First-principles data

| formula | symmetry | theory | calculated band gap [eV] |
|---|---|---|---|
| AgCu3Se2 | C2/m | DFT-HSE06 | 0.00 |